## Ca3Pt7Si2 (R-3m)
DFT-r2SCAN results
mean interband ε2 from 800 to 2500 nm: 41

## ZnRu5Sc6 (Immm, no. 71)
DFT-r2SCAN results
mean interband ε2 from 800 to 2500 nm: 35

## V3TiB4 (Pmm2, no. 25)
DFT-r2SCAN results
mean interband ε2 from 800 to 2500 nm: 37

## Ca2CuSi2 (C2/m)
DFT-r2SCAN results
mean interband ε2 from 800 to 2500 nm: 9.8

## NiP (Pbca, no. 61)
DFT-r2SCAN results
mean interband ε2 from 800 to 2500 nm: 44

## Sc3OsC3 (Cmcm)
DFT-r2SCAN results
mean interband ε2 from 800 to 2500 nm: 22

## Pt3Hf2 (Cmcm, no. 63)
DFT-r2SCAN results
mean interband ε2 from 800 to 2500 nm: 22

## Ga6ScY2 (P6/mmm, no. 191)
DFT-r2SCAN results
mean interband ε2 from 800 to 2500 nm: 12

## GaPdHf (P-62c, no. 190)
DFT-r2SCAN results
mean interband ε2 from 800 to 2500 nm: 27

## PdYGe2 (R-3m, no. 166)
DFT-r2SCAN results
mean interband ε2 from 800 to 2500 nm: 22

## Ca4PtAu3 (Pmm2)
DFT-r2SCAN results
mean interband ε2 from 800 to 2500 nm: 17

## ScYP2 (R-3m, no. 166)
DFT-r2SCAN results
mean interband ε2 from 800 to 2500 nm: 7.0

## IrRhRuNb (Pmmm, no. 47)
DFT-r2SCAN results
mean interband ε2 from 800 to 2500 nm: 39

## Al2CuRh4Sc (P4/mmm, no. 123)
DFT-r2SCAN results
mean interband ε2 from 800 to 2500 nm: 28

## Lu5Ge3O (P6_3/mcm, no. 193)
DFT-r2SCAN results
mean interband ε2 from 800 to 2500 nm: 21

## Y2CBi (P63/mmc)
DFT-r2SCAN results
mean interband ε2 from 800 to 2500 nm: 20

## Ga3Zn3Ti (R-3m, no. 166)
DFT-r2SCAN results
mean interband ε2 from 800 to 2500 nm: 31

## MoZr3 (Imm2, no. 44)
DFT-r2SCAN results
mean interband ε2 from 800 to 2500 nm: 50

## SnZnSm (P6_3/mmc, no. 194)
DFT-r2SCAN results
mean interband ε2 from 800 to 2500 nm: 19

## Zn2IrBa2 (C2/m, no. 12)
DFT-r2SCAN results
mean interband ε2 from 800 to 2500 nm: 26

## RhFeHf2 (P4/mmm, no. 123)
DFT-r2SCAN results
mean interband ε2 from 800 to 2500 nm: 30

## Zn2FeV (I4/mmm, no. 139)
DFT-r2SCAN results
mean interband ε2 from 800 to 2500 nm: 36

## GaAgCa4 (P4/mmm, no. 123)
DFT-r2SCAN results
mean interband ε2 from 800 to 2500 nm: 25

## SrRh2Sb2 (I4/mmm)
DFT-r2SCAN results
mean interband ε2 from 800 to 2500 nm: 21

## Zn2Au6Ag (P-62m, no. 189)
DFT-r2SCAN results
mean interband ε2 from 800 to 2500 nm: 49

## Ga2CoSe4 (P-3m1, no. 164)
r2SCAN+rVV10 results
mean interband ε2 from 800 to 2500 nm: 1.8

## Mn2TaZr (P4/mmm, no. 123)
DFT-r2SCAN results
mean interband ε2 from 800 to 2500 nm: 18

## Cu2Ir2Y3Si4 (Immm, no. 71)
DFT-r2SCAN results
mean interband ε2 from 800 to 2500 nm: 22

## Ir2Sc3Y (Pmc2_1, no. 26)
DFT-r2SCAN results
mean interband ε2 from 800 to 2500 nm: 30

## InZnHf6 (P4/mmm, no. 123)
DFT-r2SCAN results
mean interband ε2 from 800 to 2500 nm: 49

## CaScIn2 (P4/mmm)
DFT-r2SCAN results
mean interband ε2 from 800 to 2500 nm: 22

## InZnHf (P-6m2, no. 187)
DFT-r2SCAN results
mean interband ε2 from 800 to 2500 nm: 26